Calculated properties

Q: What does PBE give for niobium nitride (NbN) [Fm3̄m]?
A: The DOS near E_F (about ±0.2 eV) is 0.499 states/eV per atom and the mean magnitude of the group velocity on the Fermi surface is 8.271 10⁵ m/s.